SevenNet-l3i5 (machine-learned potential) gives a substitutional Fe impurity at the Cu site (FeCu) in TiNiCuZn (F-43m) (1/8 substitution) a ΔE_sub of -0.18 eV.

HSE predicts that In substituting for Pd in Ag2PdSn (P-6m2) (1 in 9) (remark: doubtful) has a ΔE_sub of -1.24 eV.

GGA-PBEsol gives In substituting for Sb in PtSbSe (P213) (1 in 16) (remark: doubtful) a ΔE_sub of -0.33 eV.

HSE predicts that Zn substituting for Ag in LaPt4Ag (F-43m) (1 in 8) (remark: doubtful: it includes the strain energy of another functional's geometry) has a ΔE_sub of -0.61 eV.

GGA-PBEsol predicts that a substitutional Y impurity at the Ba site (YBa) in Ba6IrPt2 (R-3) (1/24 substitution) has a ΔE_sub of -0.17 eV.

GGA-PBEsol predicts that a substitutional Ta impurity at the Ti site (TaTi) in MgTiIrGa (F-43m) (1/16 substitution) has a ΔE_sub of 1.55 eV.

rev-vdW-DF2 gives a substitutional Zr impurity at the Ti site (ZrTi) in TiSi (Cmmm) (1/16 substitution) (remark: doubtful: it includes the strain energy of another functional's geometry) a ΔE_sub of 0.11 eV.

r²SCAN predicts that I substituting for Te (site 1 of 2) in Sc6As2Te3Se (P-1) (1 in 9) has a ΔE_sub of 0.89 eV.

GGA-PBEsol gives a substitutional Li impurity at the Mg site (LiMg) (13-fold site) in Mg3Sc4Cu (P4/mmm) (1/12 substitution) a ΔE_sub of 0.53 eV.

PET-OMat-S+D3(BJ) (machine-learned potential) gives a substitutional Se impurity at the Te site (SeTe) (next to 4 Zn) in HgZn2S2Te (P3m1) (1/8 substitution) a ΔE_sub of -0.73 eV.

SevenNet-0 (machine-learned potential) predicts that a substitutional Si impurity at the As site (SiAs) (site 1 of 3) in GaAl6As7 (R3) (1/28 substitution) has a ΔE_sub of 1.17 eV.

r²SCAN+D4 gives I substituting for Se in BeSe (P4/nmm) (1 in 16) (remark: doubtful: it includes the strain energy of another functional's geometry) a ΔE_sub of 3.15 eV.